Computed values

DFT-PBEsol gives AgCsLi2S4Sn2 (#8) an incompressibility of 10 GPa.
DFT-r2SCAN gives BaBeCaSb2 (#36) an average volume per atom of 30 Å3/atom.
DFT-r2SCAN gives CdPb2SnTe4 (#99) (-2.4% (110) biaxial strain, out-of-plane dimension fixed) a lowest q = 0 optical phonon frequency ν_opt (minus sign if imaginary) of -42.67 cm⁻¹.
EAM (force field) gives CoNi3Pt2 (#156) an elastic stiffness coefficient c44 of 58.89 GPa, a Hill-averaged Poisson ratio of 0.352, a polycrystalline longitudinal sound velocity of 4.322 km/s, a speed of sound (shear waves, polycrystal) of 2.067 km/s and a Debye temperature from elastic constants of 298.8 K.
BLYP gives Hf2N3Na (#164) (biaxially strained by +0.5% in the (0001) plane) a total energy per atom referenced to zero strain of 0.729 meV per atom and an average in-plane stress (σ_xx + σ_yy)/2 (tensile > 0) of 2.209 GPa.
DFT-r2SCAN gives C2Ga2Mn3V (#156) a N(E) within ~0.2 eV of E_F of 0.352 states/eV per atom, a spin polarization P close to the Fermi level of -37.29 % and a largest local magnetic moment (spin contribution) of 2.684 μ_B.
DFT (LDA) gives beryllium selenide (#136) a formation energy from the elements of -0.8 eV/atom.
TM predicts that half-Heusler GeIrNb has a formation energy from the elements of -0.6 eV/atom.
DFT-PBEsol predicts that MgSe2Te3Zn4 (#119) has a formation energy from the elements of -0.6 eV/atom.
DFT-PBEsol gives NaO2Tb (#141) an a of 4.603 Å, a unit-cell parameter c of 10.27 Å, a ρ of 6.529 g/cc, an average distance from each atom to its closest neighbor of 2.290 Å, a shortest Na–X distance (X in the first shell) of 2.320 Å and a maximum distance from Na to its first-shell neighbors of 2.320 Å. In the lab, it shows a = 4.631, c = 10.374 Å (α-LiFeO2 type).
DD-r2SCANH gives CN (#58) a calculated minimum vertical band gap of 6.481 eV.
r2SCAN+SOC predicts that La2SiZn (#26) has a formation energy from the elements of -0.6 eV/atom.
PET-MAD-S 1.6 (machine-learned potential) gives Al6Si5 (#167) an average volume per atom of 19 Å3/atom.
DFT-HSE06 gives La2Ga2O2Se3S (Pmc21) a speed of sound (shear waves, polycrystal) of 2.453 km/s and a Debye temperature from elastic constants of 300.6 K.
DFT-PBEsol predicts that TaNbMo2C3 (R3m) has an average volume per atom of 12 Å3/atom.
HISS gives Co2Ir3Ti3 (#189) an average volume per atom of 13 Å3/atom.